DFT results

PBEsol on HSE06 geometries predicts that Y on Hf's site in HfZrO4 [Pc] (polar orthorhombic phase, Hf and Zr in alternate (001) planes, charge +1, spin 1, about C1 symmetry, nucleus: Hf with 7 O at 2.01 to 2.20 Å, 2.2 Å from the atom with the most spin) (remark: a lower, rearranged state exists; the defect's images may have set the spin's place; the isotropic part lacks core polarization) has an A$_{iso}$(¹⁷⁷Hf) of -11.2 MHz and a ¹⁷⁷Hf anisotropic hyperfine parameter b (A∥ = a + 2b) of -0.24 MHz.
PBEsol on HSE06 geometries gives substitutional carbon on the oxygen site complexed with substitutional zirconium on the hafnium site in monoclinic hafnium oxide [P2$_1$/c] (charge -1, spin 1/2, on the O site with 4 Hf at a mean 2.20 Å, about C1 symmetry, nucleus: Hf with 6 O at 2.08 to 2.24 Å and 1 C at 2.21 Å, 2.21 Å from the atom with the most spin) (remark: this charge is never the stable one; the isotropic part lacks core polarization) an A$_{iso}$(¹⁷⁷Hf) of -15.7 MHz and a ¹⁷⁷Hf anisotropic hyperfine parameter b (A∥ = a + 2b) of -0.42 MHz.
r2SCAN on HSE06 geometries predicts that substitutional fluorine on the oxygen site complexed with a vacant oxygen site in zircon-type hafnium silicate (charge -2, spin 1/2, about Cs symmetry, nucleus: Hf with 7 O at 2.20 to 2.72 Å and 1 Si at 2.51 Å, with the most spin) (remark: hardly checked against measurements for such a metal; the orbital term is left out, and may be large; the isotropic part lacks core polarization) has an A$_{iso}$(¹⁷⁷Hf) of -50.8 MHz and a ¹⁷⁷Hf anisotropic hyperfine parameter b (A∥ = a + 2b) of -9.66 MHz.